DFT results

Crystal	Space group	Case	Method	Remark	Result
interstitial carbon at the (112)/[11̄0] symmetric tilt boundary in θ-phase CuAl₂	-	one solute atom per 0.83 nm²	r²SCAN	not checked against measurements; the fracture surfaces are metastable	Rice-Wang change in work of separation per solute atom, solute left in its as-cleaved position (negative if embrittling) 0.02 eV; W_sep(segregated) − W_sep(clean), as-cleaved solute position 0.00 J m⁻²; ΔE_FS, interstitial solute from bulk CuAl₂ to the cleaved surface, solute not relocated after cleavage (negative if bound) -0.28 eV
bare Mo(110)	-	ordered monolayer of the phosphonic acid C18H39O3P (R-PO(OH)2 → RPO3H* + ½ H2, R = octadecyl), 3.58 molecules per nm², 1 per cell	rev-vdW-DF2	this kind of calculation missed its lab check; such changes were mostly too negative	work function shift relative to the uncoated surface -1.86 eV
SH-for-Te substitution in a suspended 2H-MoTe₂ monolayer	-	-	rev-vdW-DF2	such values missed their lab check	(1+/0) donor level above the valence band 0.76 eV; (1+/0) donor level below the conduction band 0.34 eV; charge-state transition energy E(+1/0) on the absolute vacuum scale -4.32 eV; (0/1−) acceptor level above the valence band 1.31 eV; (0/1−) acceptor level below the conduction band -0.20 eV; charge-state transition energy E(0/-1) on the absolute vacuum scale -3.77 eV
hexagonal boron nitride	-	Hᵢ, at the measured lattice, charge 0, spin 1/2, about C3v symmetry, nucleus: N with 3 B at 1.45 Å, 3.26 Å from the atom with the most spin, mean of 3 alike	HSE	this charge is never the stable one	¹⁴N isotropic hyperfine coupling constant 0.46 MHz; axial part b of the ¹⁴N hyperfine interaction (A∥ = a_iso + 2b) 0.64 MHz; ¹⁴N nuclear quadrupole coupling constant -0.06 MHz; site spin magnetisation (Voronoi-cell integration) 0.012 electrons; net p-electron spin within the atom's projector augmented-wave sphere 0.009 electrons
the gas-phase dissociative ionization e⁻ + Ir(CO)(PH3) → Ir(PH3)⁺ + CO + 2 e⁻	-	-	ωB97M-V//ωB97X-D3(BJ)	not checked against measurements	0 K thermochemical threshold energy 9.56 eV
Si₀.₅Ge₀.₅(100)-(2×1):Cl (1 Cl per dimer atom)	-	reaction SiH3Me → SiH2Me* + H* (SiH3Me = methylsilane), 1.22 nm² cell	r²SCAN+rVV10	this method missed its lab check on barriers; one random arrangement of the alloy	E_TS − E_IS, with the adsorbed state as initial state (IS) 1.78 eV; TS energy relative to separated reactants 1.58 eV
amorphous InGaZnO4 with 6.9 OH per nm²	-	reaction O-H* + O-SiHCl2* → (O)2SiHCl* + HCl (later ligand exchange; following O-H* + SiHCl3 → O-SiHCl2* + HCl; the grafted Si is bonded to one O of the surface), 1.16 nm² cell	RPBE//r²SCAN+rVV10	r2SCAN+rVV10 missed its lab check on barriers; may be largely strain; one patch of a glass that a learned potential made; the saddle covers only part of the step	reaction barrier 0.81 eV; activation energy of the reverse reaction starting from the adsorbed products 0.86 eV
B3-type Al₀.₆₇Sc₀.₃₃N with Y at 16.7% cation-site occupancy	-	stress-free, one quasi-random Al24Sc16Y8N48 cell	DFT-LDA	not checked against measurements	ΔE relative to wurtzite 157.1 meV per formula unit
gaseous BH2(NCO)	-	name: (isocyanato)borane	binary-encounter-Bethe (BEB) theory on Hartree-Fock orbitals with an ωB97M-V threshold	not checked against measurements	total electron-impact ionization cross section at 12 eV 0.0898 Å²; total electron-impact ionization cross section at 15 eV 0.477 Å²; total electron-impact ionization cross section at 20 eV 1.58 Å²; total electron-impact ionization cross section at 30 eV 3.71 Å²; total electron-impact ionization cross section at 50 eV 5.70 Å²; total electron-impact ionization cross section at 70 eV 6.32 Å²
amorphous In-Ga-Zn-O (In:Ga:Zn = 1:1:2)	-	Zn atom (bonded to 4 O; 3.99 Å from the defect) at interstitial H (charge -1; as a hydroxyl; nearest metals Zn at 2.6 Å, Zn at 2.6 Å, Ga at 2.6 Å, Ga at 2.6 Å and In at 2.9 Å)	r²SCAN	such values missed their lab check; a learned potential made the glass; metals trap two of the electrons, and in HSE06 such forms are almost never as stable as charge +1; includes a lasting rearrangement of the glass	⁶⁷Zn quadrupole coupling constant (C_Q) 27.1 MHz; quadrupole asymmetry parameter η 0.07
CaPt₅	P6/mmm, hexagonal	r2SCAN structure	GGA-PBEsol	-	(ρ₀λ)_a, constant mean free path 14.2 ×10⁻¹⁶ Ω m²; ρλ along the c axis at constant λ 8.54 ×10⁻¹⁶ Ω m²; resistivity-mean free path product ρλ in the constant-λ approximation (from the orientationally averaged conductivity) 11.6 ×10⁻¹⁶ Ω m²
charge-compensated Ba-doped tetragonal HfO₂ (P42/nmc) with Ba on 3.12% of cation sites and vacancies on 1.56% of O sites	-	stress-free, one quasi-random Hf31BaO63 cell	GGA-PBEsol	the same calculation in r2SCAN+rVV10 missed its lab check; the tetragonal cell is distorted, and is tetragonal only on average	relative energy with respect to the ferroelectric Pca2_1 phase 49.7 meV per formula unit